Computed values

4H-SiC (P63mc), Sc on Si's site next to vanadium (V, which isn't a vacancy) on Si's site, in its lowest form at each charge by DD-r2SCAN (remark: not checked against measurements) → defect relaxation volume in charge state +1 at EF = E_VBM 11.0 Å3, relaxation volume ΔV_rel of the +1 charge state, Fermi energy at the conduction band edge 11.5 Å3, strain derivative of the defect formation energy, dE_f/dε, for biaxial tension in the (001) plane, q = +1, EF at the VBM -379 meV/%, strain sensitivity of the defect formation energy under [100] uniaxial tensile stress, signed minimum over orientations (q = +1, Fermi level at VBM) -169 meV/%, upper limit over orientations of the formation energy vs. tensile strain slope, uniaxial stress along [100], charge +1, Fermi energy at the valence band edge -137 meV/%
monoclinic hafnium oxide (P2₁/c, no. 14), C–In complex (CO–InHf), in its lowest form at each charge by r2SCAN meta-GGA (remark: the pair may not be bound; not checked against measurements) → defect relaxation volume in charge state -3 at EF = E_VBM 17.2 Å3, relaxation volume ΔV_rel of the -3 charge state, Fermi energy at the conduction band edge 14.6 Å3, strain derivative of the defect formation energy, dE_f/dε, for biaxial tension in the (001) plane, q = -3, EF at the VBM -255 meV/%, linear coefficient of E_f(ε) for uniaxial stress in the [100] direction, ε > 0 in tension, charge state -3, εF at the VBM -221 meV/%
theta-alumina, interstitial Au (Auᵢ), in the lowest form on its migration path by DFT (PBEsol) (remark: a rival form or path lies close; not checked against measurements) → defect relaxation volume in charge state +1 at EF = E_VBM 20.0 Å3, relaxation volume ΔV_rel of the +1 charge state, Fermi energy at the conduction band edge 27.2 Å3
zinc-blende InP (F-43m), Os on In's site, in its lowest form at each charge by r2SCAN meta-GGA → V_rel (q = 0) -16.2 Å3, lowest (most negative or least positive) strain derivative of the formation energy among defect orientations, (001) biaxial tension, q = 0 31 meV/%, max. slope of formation energy vs. (001) biaxial tensile strain across orientational variants of the defect, charge 0 78 meV/%, strain sensitivity of the defect formation energy under [110] uniaxial tensile stress, signed minimum over orientations (q = 0) -10 meV/%, strain sensitivity of the defect formation energy under [110] uniaxial tensile stress, signed maximum over orientations (q = 0) 42 meV/%
monoclinic zirconia (P2₁/c, no. 14), N–Si complex (NO–SiZr), in its lowest form at each charge by DD-r2SCAN (remark: not checked against measurements) → defect relaxation volume in charge state +2 at EF = E_VBM 1.0 Å3, relaxation volume ΔV_rel of the +2 charge state, Fermi energy at the conduction band edge 1.6 Å3